First-principles data

## CoCu₇Be₈ (Pm3̄m, No. 221)
r²SCAN results
largest atomic moment: 1.26 μB
magnetisation: 0.09 T
size of the spin polarisation at Fermi level: 2 %
lead of parallel spins over the best other order: 42 meV per magnetic atom

## niobium disulphide (NbS₂) (P3̄m1, No. 164)
r²SCAN results
largest atomic moment: 0.42 μB
magnetisation: 0.00 T
size of the spin polarisation at Fermi level: 0.0 %
lead of parallel spins over the best other order: -7 meV per magnetic atom